## In2Ga4BP7 (space group Cm), Pb substituting for In (site 2 of 2), 1 in 4
LDA results
remark: doubtful: it includes the strain energy of another functional's geometry
substitution energy: 1.74 eV

## DyCu4In (space group F-43m), Ag substituting for In, 1 in 4
GGA-PBEsol results
remark: doubtful: the run may have ended in a false, metastable or unconverged electronic or spin state
substitution energy: 0.21 eV

## Ni5Cu3In4 (space group P3m1), Pt substituting for Cu (next to 5 In and 9 Ni), 1 in 9
GGA-PBEsol results
substitution energy: -0.51 eV

## CsYbCl3 (space group R-3m), Rb substituting for Cs, 1 in 7
PET-OMat-S (machine-learned potential) results
substitution energy: 0.20 eV

## HfNi2Si2 (space group I4/mmm), Sb substituting for Ni, 1 in 10
LDA results
remark: doubtful: it includes the strain energy of another functional's geometry
substitution energy: 4.20 eV

## CaRuZn (space group C2/m), Sr substituting for Ca, 1 in 12
GGA-PBEsol results
substitution energy: 0.59 eV

## V3RuRh4 (space group Amm2), Ti substituting for vanadium (site 1 of 3), 1 in 12
SevenNet-0 (machine-learned potential) results
substitution energy: -0.92 eV

## Zr3CuAl3Si2 (space group P31m), In substituting for Al, 1 in 9
r²SCAN results
substitution energy: 0.99 eV

## Si8CGe7 (space group Pm), Al substituting for Si (site 3 of 8), 1 in 16
r²SCAN results
substitution energy: 0.72 eV

## CdHg2Te3 (space group Pmm2), Se substituting for Te (site 2 of 4), 1 in 12
r²SCAN+D4 results
substitution energy: -0.07 eV

## ordered TiNiGe0.75Si1.25 (space group Pm), Pt substituting for Ni (site 1 of 4), 1 in 8
HSE06 results
substitution energy: -0.65 eV

## D022 NbAl3, Ta substituting for Al (site 2 of 2), 1 in 27
PET-OMAD-S (machine-learned potential) results
substitution energy: 1.48 eV